{"formula": "neutral Si–N hydrolysis of SiH(OH)₂-NHSiH₃ (Si3N4 cluster model) in water", "case": "+3 explicit H2O, pure H2O, direct, no adduct", "xc": "r2SCAN-D4/SMD//B3LYP-D4", "remark": "this method missed its lab check; the change with temperature is unreliable; ωB97M-V's Si-N barriers are far below those from measured etch rates", "lg(k/s⁻¹) per bond from Eyring theory in pure H2O at 80 °C": 1.2, "lg(k/s⁻¹) per bond from Eyring theory in pure H2O at 160 °C": 2.0}
{"formula": "Pt₂Si", "sg": "I4/mmm", "case": "Ptᵢ center", "xc": "r2SCAN meta-GGA", "remark": "not checked against measurements", "migration volume ΔVm along [001] [Å³]": 5.0, "Vineyard prefactor of the jump rate, c-axis hop [THz]": 3.5, "modulus of the saddle-point imaginary phonon frequency for c-axis migration [THz]": 0.9}
{"formula": "interstitial O₂ in an amorphous In–Ga–Zn oxide with atomic ratio In:Ga:Zn = 2:3:1", "case": "vs. gas-phase O₂, Fermi level set to the CB edge, site by a void, relaxed structure for q = 0: triplet O₂, zero metal coordination on each O", "xc": "HSE06 hybrid DFT", "remark": "a learned potential made the glass; not checked against measurements, and a related check on crystals missed; without dispersion; one site in one model", "E^f (q = 0) [eV]": 0.15, "E^f (q = -1) [eV]": -0.20, "E^f (q = -2) [eV]": -0.57}
{"formula": "reaction SbF₂Cl(g) + e⁻ → SbFCl⁺(g) + F(g) + 2e⁻", "xc": "B2GP-PLYP-D3(BJ)//ωB97X-D3(BJ)", "remark": "not checked against measurements", "reaction threshold energy from thermochemistry at 0 K [eV]": 13.19}
{"formula": "amorphous SiO2 with 4.1 OH per nm²", "case": "reaction O-H* + HfCp(NMe2)3 → O-Hf(C5H5)(NMe2)2* + HNMe2 (HfCp(NMe2)3 = (cyclopentadienyl)tris(dimethylamido)hafnium) at a full inhibitor layer of trimethoxy(phenyl)silane (bound by SiPh(OMe)3 + H* → SiC8H11O2* + CH4O; 2.1 per nm²), less one molecule per cell,, 1.45 nm² cell, gas at 10 Pa", "xc": "transition-state theory on ωB97M-V//r2SCAN+rVV10", "remark": "not checked against measurements; one patch of a glass that a learned potential made; the reference layer relaxed to a lower form; the slab has a lower form; with estimated vibrations", "common logarithm of the net per-site reaction rate in s⁻¹ at 150 °C, competition from other reactions ignored": 4.1, "common logarithm of the net per-site reaction rate in s⁻¹ at 250 °C, competition from other reactions ignored": 4.1, "common logarithm of the net per-site reaction rate in s⁻¹ at 350 °C, competition from other reactions ignored": 3.8}
{"formula": "pair of neutral As and Mo atoms in vacuum", "case": "lowest state found, E(AB) − E(A) − E(B)", "xc": "scalar-relativistic ωB97M-V", "remark": "not checked against measurements", "interatomic potential energy U(r) at r = 2.2 Å [eV]": -2.172}
{"formula": "clean (010)-oriented NiSi surface (Pnma convention, b shorter than a and c)", "case": "C atom (bonded to 2 O, and to Si of the surface) of intact adsorbed CO2, adsorbed at a surface density of 0.89 × 10¹⁴ per cm²", "xc": "PBEsol ΔSCF on r2SCAN+rVV10 geometries", "remark": "its lab check passed, but had no case like this; the thin slab distorts; the surface is metastable, as it has a lower form", "C 1s XPS peak position on a Fermi-referenced binding-energy scale calibrated with one measured line [eV]": 286.57}
{"formula": "N on As's site in free-standing monolayer arsenene (buckled honeycomb)", "xc": "HSE06 hybrid DFT", "remark": "such sites, shapes and spins missed their lab check", "total magnetic moment (spin only) in charge state -1 [Bohr magnetons]": 1, "nearest-neighbour N–As distance in charge state -1 [Å]": 1.96, "Bader charge on N (q = -1) [e]": -1.34}
{"formula": "the aqueous reaction HCl + Ti(OH)3(OTiF(OH)2) → TiFCl(OH)2 + Ti(OH)4", "case": "undissociated molecules at 1 mol/L in pure water, no explicit solvent", "xc": "ωB97M-V/SMD//B3LYP-D4", "remark": "checked against only a few measurements", "reaction Gibbs energy ΔrG at 25 °C [kJ mol⁻¹]": -16.5, "electronic reaction energy [kJ mol⁻¹]": -0.6}
{"formula": "Ta(110) (clean surface)", "case": "ordered monolayer of the thiol C8H18S (R-SH → RS* + ½ H2, R = octyl), molecules packed at 5.21 per nm², 2 to a cell", "xc": "optB88-vdW on rev-vdW-DF2 geometries", "remark": "not checked against measurements; noisy by about 0.05 eV", "bare-surface work function Φ0 [eV]": 4.99}
{"formula": "α-Al₂O₃ (0001) (hydroxylated, bridging OH: 15.3 nm⁻²)", "case": "Cl atom (in Cl3Zr; bonded to Zr; accepting an H bond from O; Cl-Zr 2.42 Å; one of 2 alike) of the adsorbed product of the step O-H* + ZrCl4 → O-ZrCl3* + HCl, adsorbed at a surface density of 0.73 × 10¹⁴ per cm²", "xc": "HSE06 ΔSCF on r2SCAN+rVV10 geometries", "remark": "not checked against measurements; the product may have lower forms", "Cl 2p3/2 core-electron binding energy shift (ΔCEBE) relative to Cl bound to Zr in an isolated ZrCl₄ molecule [eV]": -3.23}
{"formula": "NiAl", "sg": "Pm3̄m", "case": "substrate-free layer, 0.61 nm thick, parallel to the (110) plane, number of atomic layers N = 3", "xc": "RPBE on rescaled r2SCAN geometries", "remark": "not checked against measurements", "energy per atom relative to the bulk crystal at 0 K [eV per atom]": 0.361, "excess energy per unit nominal surface area at 0 K [J/m2]": 1.44}